Calculated properties

Calculations on In$_{3}$AlSb$_{2}$As$_{2}$ (P3m1) with DFT-r2SCAN yield an energy of formation of -0.31 eV per atom.